With r2SCAN+rVV10, we obtain for Br3 I3 Na2 Sn2 (R3) a total magnetic moment per atom of 0.0 μB per atom.
Calculations on In1 Ir1 Sn1 (F-43m) with r2SCAN yield a total magnetic moment per atom of 0.0 μB per atom.
Calculations on CdBF4 (C2/m) with r2SCAN yield a total magnetic moment per atom of 0.0 μB per atom.
Calculations on scacchite (manganese(II) chloride) (R-3m) with r2SCAN+rVV10 yield a total magnetic moment per atom of 0.0 μB per atom.
Calculations on Tl3TaTeS3 (R3m) with r2SCAN+rVV10 yield a total magnetic moment per atom of 0.0 μB per atom.
Calculations on GeNCl (Pca21) with r2SCAN+D4 yield a total magnetic moment per atom of 0.0 μB per atom.
With r2SCAN+rVV10, we obtain for SrLaNbO4 (I4mm) a total magnetic moment per atom of 0.0 μB per atom.
With r2SCAN+rVV10, we obtain for I5 In1 Li4 (I4/m) a total magnetic moment per atom of 0.0 μB per atom.
With r2SCAN, we obtain for Li1 Na2 P1 (F-43m) a total magnetic moment per atom of 0.0 μB per atom.
Calculations on Ag2 Br6 Te1 (R-3) with r2SCAN+rVV10 yield a total magnetic moment per atom of 0.0 μB per atom.
Calculations on RbBi2F7 (Pmmn) with PBEsol yield a total magnetic moment per atom of 0.0 μB per atom.
With r2SCAN, we obtain for thallium(I) oxide (R-3m) a total magnetic moment per atom of 0.0 μB per atom.